First-principles data

Task: estimate the HSE06 at r2SCAN's lattice result for the Al–Cr complex (Al_Si–Cr_i) in Si (Cs configuration, almost trigonal C3v, q = +1).
Answer: minimum Al-Si bond distance at the defect in the 64-site cell with one k-point 2.346 angstrom